Calculated properties

Task: estimate the r2SCAN+rVV10 result for SiHMe3 adsorbed on α-quartz SiO2(0001) with 9.7 geminal silanols per nm² (associative (non-dissociative) adsorption at 0.70 nm⁻²) (remark: this method missed its lab check).
Answer: adsorption energy (negative if bound) -0.40 eV

Task: estimate the HSE06 on r2SCAN geometries result for an In atom (neighbours O at 2.08, 2.17, 2.35 and 2.48 Å; nearest metal Ga at 2.97 Å; 1.99 Å from the defect) with the most spin in its sphere at an O vacancy holding one H (charge 0; as H on metal; the missing O was bonded to 1 In, 1 Ga and 1 Zn; nearest metals Ga at 1.8 Å, In at 2.0 Å, Zn at 2.5 Å, Zn at 2.8 Å and Ga at 3.6 Å) in amorphous InGaZnO₄ (a-InGaZnO₄) (remark: a learned potential made the glass; it may ionize in a larger cell; this form is never the stable one in HSE06).
Answer: net s spin on the atom (in its PAW sphere) 0.211 electrons, net p spin on the atom (in its PAW sphere) 0.071 electrons and net d spin on the atom (in its PAW sphere) 0.010 electrons